Task: estimate the LAK result for indium on the silicon site in Mg2SnSiN4 (I-4) (1 in every 4 substituted).
Answer: M_tot per cell 1 μ_B and largest local magnetic moment (spin contribution) 0.137 μ_B

Task: estimate the RPBE result for a neutral indium-site vacancy in InAlO3 (R32) (simulation box of 40 atoms).
Answer: M_tot per cell 3 μ_B and largest local magnetic moment (spin contribution) 0.491 μ_B

Task: estimate the PBE+D3(BJ) result for tantalum on the tin site in SnSSe (P-3m1) (with 25% tantalum) (remark: doubtful: the moment doesn't fit the electron count, so bands are partly filled on this k-mesh).
Answer: M_tot per cell 0.531 μ_B and largest local magnetic moment (spin contribution) 0.344 μ_B

Q: What does DFT (PBEsol) give for a neutral palladium-site vacancy in Cs2PdCl4 (P4/mmm) (simulation box of 28 atoms) (remark: doubtful: the moment doesn't fit the electron count, so bands are partly filled on this k-mesh)?
A: The M_tot per cell is 1.018 μ_B and the largest local magnetic moment (spin contribution) is 0.195 μ_B.

Task: estimate the RPBE result for a neutral Y-on-Ta antisite in M'-YTaO4 (P2/c) (24-atom cell) (remark: doubtful).
Answer: M_tot per cell 2 μ_B

Q: What does DFT-LDA give for indium on the lead site in TiPb2S6 (P-3m1) (1 in every 8 substituted) (remark: doubtful)?
A: The M_tot per cell is 0.000 μ_B and the largest local magnetic moment (spin contribution) is 0.000 μ_B.

Task: estimate the r2SCAN meta-GGA result for a neutral oxygen-site vacancy (3-fold site) in MgV2O6 (C2/m) (simulation box of 27 atoms).
Answer: M_tot per cell 2 μ_B and largest local magnetic moment (spin contribution) 1.410 μ_B

Q: What does DFT (PBE) give for a neutral zirconium-site vacancy (site 1 of 2) in HfZr3O8 (P-4m2) (simulation box of 48 atoms)?
A: The M_tot per cell is 4 μ_B and the largest local magnetic moment (spin contribution) is 0.740 μ_B.